Simulation summary

PBEsol on HSE06 geometries gives Ga at the Si position paired with As at the Si position in α-quartz silica (charge -1, spin 1/2, about C1 symmetry) (remark: this charge is never the stable one) a total spin population on the As atoms of 0.36 electrons, a total spin population on the Ga atoms of 0.01 electrons, a total spin population on the O atoms of 0.62 electrons and a total spin population on the Si atoms of 0.01 electrons.